Computed values

DD-RSH-CAM predicts that Li$_\text{Ga}$ in GaInO$_4$Zn (R3m) has a distance from the Li atom to its nearest neighbour, O (charge -1) of 1.86 Å, a displacement of the Li atom from the lattice site (charge -1) of 0.25 Å, a distance from the Li atom to its nearest neighbour, O (charge -2) of 2.03 Å and a displacement of the Li atom from the lattice site (charge -2) of 0.01 Å.